Computed values

When Ba₃ZnGa (Amm2) (spin-orbit: if heavy) is calculated with linear response in r2SCAN, the electron-phonon coupling strength is 0.44.
When InGeO₃ (P-31m) is calculated with DFT-r2SCAN, the bulk modulus B0 is 117 GPa.
When La₄Cu₂O(2 0 -1) surface (C2/m) is calculated with r2SCAN+rVV10, the vacuum work function is 2.9 eV.
We ran DFT-PBEsol on NiGaSn (F-43m) and found that its heat of formation is -0.3 eV/atom.
When Y5Re2O12 (C2/m) is calculated with DFT-r2SCAN, the G is 80 GPa and the Young's modulus is 209 GPa.
When Ba2LaPt (P4/nmm) is calculated with r2SCAN+rVV10 (remark: the magnetic order is undecided), the highest magnetic moment on any atom is 0.07 μB, the spontaneous magnetization is 0.01 T and the abs(P(EF)) is 16 %.
We ran DFT-r2SCAN on YRhGa₃Ge (I4/mmm) and found that its ρλ is 17.3 10⁻¹⁶ Ω m², its best-axis ρλ product is 16.1 10⁻¹⁶ Ω m², its ρλ figure of merit along the least favorable axis is 20.3 10⁻¹⁶ Ω m² and its net transport spin polarization along the majority-spin direction is 0.00 %.
We ran DFT-r2SCAN on GaCrSe₃ (Pnma) and found that its highest magnetic moment on any atom is 2.94 μB, its spontaneous magnetization is 0.00 T and its energy of the lowest non-ferromagnetic order relative to the ferromagnetic state is -3 meV per magnetic atom.